Task: estimate the r²SCAN on r²SCAN+rVV10 geometries result for the adsorbed product of the step AlMe2(OiPr) → AlMe(OiPr)* + Me* on bare (0001) face of beta-Si3N4 (θ = 0.67 nm⁻²) (remark: the surface is metastable, as it has a lower form; the product may have lower forms).
Answer: vacuum level (VL) shift due to the adsorbate, referenced to the adsorbate-free surface -0.69 eV